DFT results

hexagonal Y2Ni2Te (P-6m2, #187) was studied in DFT (r2SCAN), where its elastic constant (C11) equals 123 GPa, its elastic constant (C12) equals 65.4 GPa, its elastic constant (C13) equals 55.8 GPa, its elastic constant (C33) equals 146 GPa and its elastic constant (C44) equals 27.5 GPa.